First-principles data

At the PET-MAD-S 1.6 (machine-learned potential) level, CsK3H3Br in Pmmm (remark: doubtful: the cell and its end members may not have kept one structure) shows a mixing energy relative to Cs4H3Br and K4H3Br in the Pmmm structure of 8.707 meV per atom.